First-principles data

atomic nitrogen adsorbed on the Ru(0001) surface with 2.5 preadsorbed acetylacetonate ligands per nm² (1.59 nm² cell, acac: acetylacetonate) was studied in r²SCAN+rVV10//rev-vdW-DF2 (remark: the same calculation in rev-vdW-DF2 missed its lab check on clean surfaces; the clean surface's cell may differ in width), where its adsorption energy difference from the bare surface (positive if weaker) equals 0.30 eV.
Within HSE06, a S–Cu defect pair (S<sub>O</sub>–Cu<sub>Zn</sub>) in B4 zinc oxide (charge +1, spin 1, about Cs symmetry, nucleus: O with 1 Cu at 1.90 Å and 3 Zn at 2.02 to 2.03 Å, 1.9 Å from the atom with the most spin) is found to have a p contribution to the site's PAW-sphere spin magnetisation of 0.212 electrons.
Within HSE06+D3(BJ)//r²SCAN+rVV10, Mo_2 on clean Si(100)-p(2×2) with buckled dimers (lowest total energy among the structures sampled, no cluster-surface reaction) (remark: the same calculation in r2SCAN+rVV10 missed its lab check; may include a change of the surface itself; the intact adatom is only metastable; rests on an intact structure that is metastable against reacting with the surface; the program warned about an electronic state) is found to have an E<sub>b</sub>/n relative to isolated adatoms (positive = attractive) of 0.70 eV and a detachment energy of one atom to an isolated adatom of 1.39 eV.
Within HSE06 on r²SCAN geometries, a Ga atom (bonded to 6 O; 3.71 Å from the defect) at an O vacancy holding one H (charge -1; as H on metal; the missing O was bonded to 1 In and 2 Ga; nearest metals Ga at 1.7 Å, In at 1.9 Å, Ga at 2.1 Å, Ga at 3.1 Å and Ga at 3.6 Å) in amorphous oxide of In and Ga in the atomic ratio 1:5 (remark: such values missed their lab check; a learned potential made the glass; metals trap two of the electrons, and in HSE06 such forms are almost never as stable as charge +1) is found to have a ⁷¹Ga QCC (C_Q) of -12.9 MHz.
the reaction hfac* → CHC(CF3)O* + CF3CO* on Rh(100) (hfac: hexafluoroacetylacetonate) was studied in r²SCAN+rVV10//rev-vdW-DF2 (remark: not checked against measurements), where its reaction energy at infinite separation of the adsorbed species equals -0.62 eV.
Within HSE06, near-interfacial oxygen vacancy in the SiO<sub>2</sub>/Si(111) system (2.4 Å inside amorphous SiO<sub>2</sub> from interface 1, site with 2 bonds to Si, E<sub>F</sub> set at E<sub>V</sub> of Si, exchange with O<sub>2</sub> molecules) (remark: one site in one model; its rebonding leaves an atom further out short of a bond; not checked against measurements) is found to have a defect formation energy in charge state +2 of 6.05 eV.
Within RPBE//rev-vdW-DF2, SiH<sub>4</sub> on Si-terminated NbSi<sub>2</sub>(10-12) with 13.7 preadsorbed Si atoms per nm² (slab cell with a surface area of 1.53 nm²) (remark: the same calculation in rev-vdW-DF2 missed its lab check on clean surfaces; an adsorbed state may be short-lived; the layer has a lower arrangement that the search missed; it binds differently on the clean surface) is found to have an adsorption energy difference from the bare surface (positive if weaker) of 0.36 eV.
Within HSE06, a P–N defect pair (P<sub>C</sub>–N<sub>C</sub>) in 4H-silicon carbide (lowest-energy configuration for each charge state) (remark: its two charges lie on unlike sites or axes; not checked against measurements) is found to have a (+/0) thermodynamic transition level above the valence band edge of 2.65 eV, a pressure coefficient of ε(+1/0) − E<sub>V</sub> of 6 meV/GPa and a pressure derivative of the (+1/0) level depth below the conduction-band minimum of -4 meV/GPa.